First-principles data

Crystal; Space group; Functional; Polycrystalline shear wave velocity [km s⁻¹]; Elastic-constant Debye temperature TD [K]
Ba3SrNi2O8; Amm2; PET-OMat-S (machine-learned potential); 2.632; 354.3
TaNbPd6; P-6m2; PET-OMat-S (machine-learned potential); 2.598; 346.9
Zr4CN2O; Cmmm; SevenNet-0 (machine-learned potential); 3.520; 505.6
Zn4SeTe2S; Cm; PET-OMat-S (machine-learned potential); 2.220; 250.0
W4Mn3Cr5Ge2Si2; Fmm2; MACE-MPA-0 (machine-learned potential); 2.705; 382.7
BeHg3TeS3; Amm2; PET-OMat-S (machine-learned potential); 1.704; 192.7
K2Ir2TeSe3; Cm; MACE-MPA-0 (machine-learned potential); 1.943; 221.3
BaAgI3; C2/m; GGA-PBEsol; 1.204; 118.5
ZrSiGe; Pm; GGA-PBEsol; 3.818; 488.4
Ag7AuAlGeSb; Cm; PET-OMAD-S (machine-learned potential); 1.446; 188.4
Hg2Zn4S2TeSe3; Cm; Stillinger-Weber (force field); 2.117; 243.6
CsRbLi2Cd2Te4; C222; PET-OMat-S (machine-learned potential); 1.369; 139.7
Ba4ZnAg3Pb4; Imm2; SevenNet-l3i5 (machine-learned potential); 1.346; 137.8
Co2Ag3Cu; P3m1; GGA-PBEsol; 2.220; 309.0
Nb3TaVN5; Cm; MACE-MPA-0 (machine-learned potential); 4.040; 613.5
Ti6C3SO; C2; MACE-MPA-0 (machine-learned potential); 4.783; 690.5